First-principles data

Formula & Space group & Case & Functional & Remark & CBM depth below vacuum [eV] \\
\hline
HfSnS$_2$Se$_2$ & - & two-dimensional crystal & LAK & doubtful & 6.0 \\
Hg$_3$O$_2$Cl$_2$(001) slab & P2$_1$/c & 9.6 Å film & HSE06@PBE & doubtful: the cells may differ in a second way, such as a distortion that only some of them made, so their differences needn't come from the stated change & 5.1 \\